Calculations on AgNCO in P-1 with rev-vdW-DF2 yield a formation energy of 0.3 eV per atom.